MS2 predicts that LiAg3 (P63/mmc) (+1% biaxial strain in the (0001) plane) (remark: doubtful: it includes the strain energy of another functional's geometry) has a strain energy of 0.612 meV/atom.